DFT results

HSE06 gives an O vacancy with added F near the interface of SiO2 on the polar faces of GaN (SiO₂/GaN interface #1 (Ga-polar, (0001)), 0.7 Å on the amorphous SiO₂ side) (remark: one site in one model; not checked against measurements) a passivation reaction energy (negative if exothermic) exchanging atoms with F2 molecules (Fermi level at mid-gap of GaN) of -5.43 eV and a passivation reaction energy (negative if exothermic) from HF, releasing 1/2 H2 (Fermi level at mid-gap of GaN) of -2.52 eV. optB88-vdW//rev-vdW-DF2 gives CH₃CH₂CH₂CH₂(a) → CH₃CH₂CH₂CH(a) + H(a) on the Si-terminated (111) face of CoSi₂ (remark: not checked against measurements) a reaction energy (each species adsorbed separately) of 0.30 eV. PBEsol ΔSCF on r²SCAN+rVV10 geometries gives a C atom (bonded to H, 2 C and Mg; one of 10 alike) of intact adsorbed MgCp2 on Si(100)-(2×1), with one OH and one H on each dimer, and every OH on the same side of the row (coverage 0.85 per nm²) (remark: not checked against measurements) a core-level C 1s binding-energy shift (relative to C bonded to H, 2 C and Mg in gaseous MgCp2) of -1.76 eV. rev-vdW-DF2//r²SCAN+rVV10 predicts that the reaction OH(surface) + 1/2 F2(g) → F(surface) + 1/2 O2(g) + 1/2 H2(g) on fluorine-exchanged hydroxylated α-Al₂O₃(0001) (15.3 bridging OH nm⁻², 5.1 nm⁻² of them replaced by F) (1.37 nm² supercell) (remark: not checked against measurements) has a mean reaction energy (from zero up to this coverage) of -0.94 eV.